Simulation summary

Crystal  Symmetry  Case  Method  Remark  Result
α-Ge  -  substitutional N dopant complexed with a substitutional C dopant, minimum-energy configuration at every charge state  DFT-HSE06  a charge isn't stable at this strain  thermodynamic transition level ε(0/-1) relative to the valence band maximum at a hydrostatic volumetric strain of +1.5% 0.348 eV; charge transition level ε(0/-1) relative to the VBM at +2% biaxial strain in the (001) plane, most favorable defect orientation 0.170 eV
anatase O2Ti  I41/amd  substitutional Y on the Ti site complexed with substitutional Al on the Ti site, minimum-energy configuration at every charge state  DFT-HSE06  an unsure charge correction; its two charges lie on unlike sites or axes; not checked against measurements  thermodynamic transition level ε(0/-2) relative to the valence band maximum at a hydrostatic volumetric strain of +1.5% 1.314 eV; CTL (0/-2) from the valence band edge at +1% strain, [100] uniaxial loading, most favourable orientation 1.271 eV
HfSiO4  I41/amd  Si on Hf's site next to Ti on Hf's site, in its lowest form at each charge  DFT-HSE06  the supercell may bias an open shell's anisotropy; not checked against measurements  thermodynamic transition level ε(0/-1) relative to the valence band maximum at a hydrostatic volumetric strain of +1.5% 3.514 eV; thermodynamic transition level ε(0/-1) relative to the valence band maximum under +2% biaxial strain in the (001) plane 3.469 eV; CTL (0/-1) from the valence band edge at -1% strain, [100] uniaxial loading, most favourable orientation 3.645 eV; CTL (0/-1) from the valence band edge at +1% strain, [100] uniaxial loading, most favourable orientation 3.557 eV